Computed values

phenacite-type Ge3N4, started as P63/m by DFT-PBEsol => energy relative to the I-43d phase -48.60 meV atom⁻¹